Simulation summary

* BiGaO3 (R3c, No. 161): r2SCAN shallow-donor binding energy in the hydrogenic effective-mass approximation 6.9 meV, effective donor Bohr radius a_D 26.8 Å, static dielectric constant for point-charge screening 39.1
* Zn3InGaO6 (R3m, No. 160): r2SCAN shallow-donor binding energy in the hydrogenic effective-mass approximation 33.9 meV, effective donor Bohr radius a_D 20.6 Å, static dielectric constant for point-charge screening 10.2
* ordered In1.5Ga0.5O3 (R-3, No. 148): r2SCAN shallow-donor binding energy in the hydrogenic effective-mass approximation 26.3 meV, effective donor Bohr radius a_D 24.0 Å, static dielectric constant for point-charge screening 11.3
* Rb2LiAsO4 (Cmc21, No. 36): r2SCAN shallow-donor binding energy in the hydrogenic effective-mass approximation 208.19 meV, effective donor Bohr radius a_D 5.5 Å, static dielectric constant for point-charge screening 7.2
* orthorhombic lanthanum indate (Pnma, No. 62): r2SCAN shallow-donor binding energy in the hydrogenic effective-mass approximation 14.97 meV, effective donor Bohr radius a_D 19.4 Å, static dielectric constant for point-charge screening 24.5
* In2TeS2 (I41md, No. 109): r2SCAN shallow-donor binding energy in the hydrogenic effective-mass approximation 59.1 meV, effective donor Bohr radius a_D 15.4 Å, static dielectric constant for point-charge screening 8.0
* MgZrN2 (R-3m, No. 166): r2SCAN shallow-donor binding energy in the hydrogenic effective-mass approximation 3.4 meV, effective donor Bohr radius a_D 45.5 Å, static dielectric constant for point-charge screening 46.0
* Ca3Ga2S6 (R-3m, No. 166): r2SCAN+rVV10 shallow-donor binding energy in the hydrogenic effective-mass approximation 49.0 meV, effective donor Bohr radius a_D 15.2 Å, static dielectric constant for point-charge screening 9.7
* Sc4In2O9 (P-3c1, No. 165): r2SCAN shallow-donor binding energy in the hydrogenic effective-mass approximation 35.0 meV, effective donor Bohr radius a_D 12.5 Å, static dielectric constant for point-charge screening 16.3
* Ba2GeP2 (P21/c): r2SCAN shallow-donor binding energy in the hydrogenic effective-mass approximation 30.5 meV, effective donor Bohr radius a_D 13.7 Å, static dielectric constant for point-charge screening 17.0
* CaBi4O9 (P2/c, No. 13): r2SCAN shallow-donor binding energy in the hydrogenic effective-mass approximation 49.2 meV, effective donor Bohr radius a_D 5.7 Å, static dielectric constant for point-charge screening 25.7
* SrAu2SnS4 (C2221, No. 20): r2SCAN shallow-donor binding energy in the hydrogenic effective-mass approximation 27.1 meV, effective donor Bohr radius a_D 16.5 Å, static dielectric constant for point-charge screening 16.8
* K2PbIn2O6 (C2/m): r2SCAN shallow-donor binding energy in the hydrogenic effective-mass approximation 96.5 meV, effective donor Bohr radius a_D 8.7 Å, static dielectric constant for point-charge screening 8.8
* Rb2ZnGeTe4 (I-42m, No. 121): r2SCAN+rVV10 shallow-donor binding energy in the hydrogenic effective-mass approximation 56.7 meV, effective donor Bohr radius a_D 13.5 Å, static dielectric constant for point-charge screening 9.5
* chalcopyrite cadmium germanium phosphide: r2SCAN shallow-donor binding energy in the hydrogenic effective-mass approximation 8.3 meV, effective donor Bohr radius a_D 65.4 Å, static dielectric constant for point-charge screening 13.2
* spinel CdAl2O4 (Fd-3m): r2SCAN shallow-donor binding energy in the hydrogenic effective-mass approximation 69.3 meV, effective donor Bohr radius a_D 11.3 Å, static dielectric constant for point-charge screening 9.2
* ZnInPS (R3m, No. 160): r2SCAN shallow-donor binding energy in the hydrogenic effective-mass approximation 17.6 meV, effective donor Bohr radius a_D 36.8 Å, static dielectric constant for point-charge screening 11.1
* Cu2ZnSiS4 (copper zinc silicon sulfide) (Pmn21, No. 31): r2SCAN shallow-donor binding energy in the hydrogenic effective-mass approximation 49.4 meV, effective donor Bohr radius a_D 16.6 Å, static dielectric constant for point-charge screening 8.8
* phenacite-type germanium nitride: r2SCAN shallow-donor binding energy in the hydrogenic effective-mass approximation 45.5 meV, effective donor Bohr radius a_D 16.9 Å, static dielectric constant for point-charge screening 9.3
* Ga27As26N (P1): r2SCAN shallow-donor binding energy in the hydrogenic effective-mass approximation 3.7 meV, effective donor Bohr radius a_D 138.5 Å, static dielectric constant for point-charge screening 14.1
* Cu2ZnSiSe2S2 (P1, No. 1): r2SCAN shallow-donor binding energy in the hydrogenic effective-mass approximation 28.5 meV, effective donor Bohr radius a_D 26.0 Å, static dielectric constant for point-charge screening 9.7
* dolomite-type SrSn(BO3)2: r2SCAN shallow-donor binding energy in the hydrogenic effective-mass approximation 185.3 meV, effective donor Bohr radius a_D 4.8 Å, static dielectric constant for point-charge screening 8.9
* ordered Mg0.2Cd0.8Se (I-4, No. 82): r2SCAN+rVV10 shallow-donor binding energy in the hydrogenic effective-mass approximation 23.1 meV, effective donor Bohr radius a_D 34.5 Å, static dielectric constant for point-charge screening 9.0
* Tl2SiSe3 (P-1, No. 2): r2SCAN+rVV10 shallow-donor binding energy in the hydrogenic effective-mass approximation 25.0 meV, effective donor Bohr radius a_D 15.4 Å, static dielectric constant for point-charge screening 19.1
* TlIn3S5 (C2/m, No. 12): r2SCAN shallow-donor binding energy in the hydrogenic effective-mass approximation 31.6 meV, effective donor Bohr radius a_D 9.5 Å, static dielectric constant for point-charge screening 23.9
* ordered MgSe0.8S0.2 (R-3m, No. 166): r2SCAN+rVV10 shallow-donor binding energy in the hydrogenic effective-mass approximation 20.7 meV, effective donor Bohr radius a_D 21.5 Å, static dielectric constant for point-charge screening 16.0
* Li2SiO3 (Cmc21): r2SCAN shallow-donor binding energy in the hydrogenic effective-mass approximation 298.0 meV, effective donor Bohr radius a_D 4.2 Å, static dielectric constant for point-charge screening 6.0
* KNa2BN2 (I4/mmm, No. 139): r2SCAN shallow-donor binding energy in the hydrogenic effective-mass approximation 129.8 meV, effective donor Bohr radius a_D 7.0 Å, static dielectric constant for point-charge screening 8.6
* defect chalcopyrite zinc gallium telluride: r2SCAN+rVV10 shallow-donor binding energy in the hydrogenic effective-mass approximation 37.3 meV, effective donor Bohr radius a_D 16.6 Å, static dielectric constant for point-charge screening 11.6
* HgGa2Te4 (mercury gallium telluride) (I-42m, No. 121): r2SCAN+rVV10 shallow-donor binding energy in the hydrogenic effective-mass approximation 7.5 meV, effective donor Bohr radius a_D 65.7 Å, static dielectric constant for point-charge screening 14.5
* RbAlTe2 (I4/mcm): r2SCAN+rVV10 shallow-donor binding energy in the hydrogenic effective-mass approximation 92.6 meV, effective donor Bohr radius a_D 10.1 Å, static dielectric constant for point-charge screening 7.9
* Cd5Se4S (I-4m2): r2SCAN shallow-donor binding energy in the hydrogenic effective-mass approximation 15.4 meV, effective donor Bohr radius a_D 46.9 Å, static dielectric constant for point-charge screening 9.9